* In3Sn in Pm-3m, neutral Sn-on-In antisite defect, In-rich case, periodic cell with 32 atoms: PET-MAD-S 1.6 (machine-learned potential) formation energy -0.01 eV
* ReTe2 (rhenium ditelluride), neutral Te-site vacancy (site 1 of 4) in a sheet, Te-rich case, periodic cell with 36 atoms: PET-OMat-S (machine-learned potential) formation energy 2.21 eV
* Y6ScGaN8 in P2/m, neutral N interstitial, 32-atom cell, from the pure elements: SCAN+rVV10 (remark: doubtful: it includes the strain energy of another functional's geometry) formation energy 1.58 eV
* CdZn6O7 in C2, neutral O-site vacancy (site 2 of 4), 28-atom simulation cell, with respect to the elemental phases: SevenNet-0+D3(BJ) (machine-learned potential) formation energy 4.56 eV
* In4PAsSb2 in P-4m2, neutral In-on-Sb antisite, 32-atom cell, from the pure elements: PBEsol (remark: doubtful) formation energy 1.26 eV
* MoPtPdNi in P4mm, neutral Mo vacancy, 32-atom cell, from the pure elements: PET-OMat-S (machine-learned potential) formation energy 2.17 eV
* Mg3ScZn8 in P3m1, neutral Mg-on-Zn antisite defect (site 2 of 4), 36-atom simulation cell, with respect to the elemental phases: r²SCAN formation energy 0.67 eV
* TiMo2Al2 in P4/mbm, neutral Ti vacancy, 30-atom cell, from the pure elements: HSE06 (remark: doubtful: it includes the strain energy of another functional's geometry) formation energy 4.00 eV
* La3CrAlS7 in P6_3, neutral O at an interstitial site, 24-atom simulation cell, with respect to the elemental phases: WC (remark: doubtful: it includes the strain energy of another functional's geometry) formation energy -1.00 eV
* Ca2PtPd3Al4 in P-4m2, neutral Pd-on-Pt antisite defect, 40-atom simulation cell, with respect to the elemental phases: LDA (remark: doubtful: it includes the strain energy of another functional's geometry) formation energy 0.47 eV
* ordered TaW1.5Mo0.5N3 in P3m1, neutral N-site vacancy (next to 3 Mo and 1 W), 48-atom simulation cell, with respect to the elemental phases: r2SCAN+SOC (remark: doubtful: it includes the strain energy of another functional's geometry) formation energy 0.96 eV
* ordered Hf0.5Ti0.5N in P6_3/mmc, neutral Hf-on-Ti antisite defect, 32-atom simulation cell, with respect to the elemental phases: MS-PBEl (remark: doubtful: it includes the strain energy of another functional's geometry) formation energy -0.11 eV